We ran HSE on Pb$_{15}$PtS$_{32}$ [I4] and found that its calculated bandgap is 0.9 eV.
We ran r²SCAN on Ba$_3$ZnO$_4$ [P4/mmm] and found that its net magnetic moment μ is 0.0 μB/atom.
When Mg$_3$CdTe$_4$ [P-43m] is calculated with r2SCAN+rVV10, the shear modulus μ is 13 GPa and the modulus of elasticity in tension is 36 GPa.
When ScTiN$_2$ [P4/mmm] is calculated with r²SCAN, the enthalpy of formation is -2.0 eV atom⁻¹.
When Hg$_2$ZnTe$_3$ [Cc] is calculated with HSE06+D3, the net magnetic moment μ is 0.0 μB/atom.
We ran r²SCAN on Sc$_2$ZrCo$_3$Si$_3$ [Pnma] and found that its shear modulus μ is 90 GPa and its modulus of elasticity in tension is 223 GPa.
When BeAl$_2$SiN$_4$ [Pmn2$_1$] is calculated with r²SCAN, the shear modulus μ is 149 GPa and the modulus of elasticity in tension is 364 GPa.
We ran r²SCAN on Mg$_5$Ag$_9$ [P4/mmm] and found that its cell volume per atom is 18 Å³ per atom.